Mn3NiN in P4/mmm, #123
functional: PBE
net spin moment: 0.9 μB/atom

Gd2SeP in R-3m, #166, +1.5% isotropic strain within the (0001) plane
functional: PBEsol
net spin moment: 0.0 μB/atom

gamma′-Fe3PdN, +2.4% isotropic strain within the (001) plane
functional: LDA
net spin moment: 1.6 μB/atom

CrTiCN in R3m, #160, -1% isotropic strain within the (0001) plane
functional: PBEsol
remark: doubtful
net spin moment: 0.3 μB/atom

Fe3Pt2Ni3 in P4mm, #99
functional: r2SCAN
net spin moment: 1.5 μB/atom

CoNiAl2 in P4/mmm, #123
functional: PBE
net spin moment: 0.2 μB/atom

CdCrNiO4 in Cmcm, #63
functional: r2SCAN
net spin moment: 0.6 μB/atom

Ni3Au in Fm-3m, #225
functional: PBEsol
net spin moment: 0.4 μB/atom
experiment: Ni0.75Au0.25 (alloy, Fm-3m): saturation moment per atom 0.32 μB (quenched solid solution, from saturation magnetisation extrapolated to 0 K)

Mn2AsPTe6, two-dimensional crystal
functional: LDA
net spin moment: 0.4 μB/atom

MnAs in P63/mmc, #194, initial space group P63/mmc
functional: r2SCAN
net spin moment: 1.8 μB/atom
experiment: saturation moment per atom 1.7 μB (NiAs type, extrapolated to 0 K, magnetization)

CoI2, two-dimensional crystal
functional: HSE06
net spin moment: 0.3 μB/atom

CaSrFeBiO6 in F-43m, #216, at a pressure of 4 GPa
functional: HSE06
net spin moment: 0.3 μB/atom